{"formula": "(001)-oriented monoclinic Hf2CoNi6 surface", "sg": "C2/m, monoclinic", "case": "5.9 Å film", "xc": "r2SCAN", "work function [eV]": 4.83}
{"formula": "(010)-oriented orthorhombic Au8Ag3Al2 surface", "sg": "Cmmm, orthorhombic", "case": "22.4 Å film", "xc": "LDA", "work function [eV]": 4.36}
{"formula": "(100)-oriented tetragonal SrCa2Zn2 surface", "sg": "I4/mmm, tetragonal", "case": "4.9 Å film", "xc": "r2SCAN", "work function [eV]": 2.27}
{"formula": "(100)-oriented tetragonal ScHf2Si2 surface", "sg": "P4/mbm, tetragonal", "case": "7.0 Å film", "xc": "HSE03+SOC", "work function [eV]": 3.64}
{"formula": "copper diselenide", "case": "(10-10)-cut slab, about 10 Å thick", "xc": "PBEsol", "work function [eV]": 5.08}
{"formula": "ZrCu2In", "case": "(110)-cut slab, about 9 Å thick, with Co for the outermost Cu", "xc": "r2SCAN", "remark": "doubtful", "work function [eV]": 4.18}
{"formula": "(001)-oriented tetragonal W2Mo surface", "sg": "I4/mmm, tetragonal", "case": "9.4 Å film", "xc": "HSE06", "work function [eV]": 4.04}
{"formula": "La3Y2Au3", "case": "(001)-cut slab, about 11 Å thick (on the ordered crystal's own axes)", "xc": "mBEEF", "work function [eV]": 2.98}
{"formula": "Nb4AlB", "sg": "P4/mcc", "case": "(101) surface, 5.8 Å film", "xc": "HSE12", "work function [eV]": 3.71}
{"formula": "YZrPSe", "sg": "R3m", "case": "(11-20) surface, 5.7 Å film", "xc": "r2SCAN", "work function [eV]": 3.22}
{"formula": "(110)-oriented orthorhombic Ag7Al3 surface", "sg": "Pmm2, orthorhombic", "case": "9.4 Å film", "xc": "HSE06", "work function [eV]": 4.44}
{"formula": "RuGaO4", "case": "(001) film, about 8 Å thick ({101} on the underlying tetragonal axes), with S for the outermost O", "xc": "PBEsol", "work function [eV]": 5.48}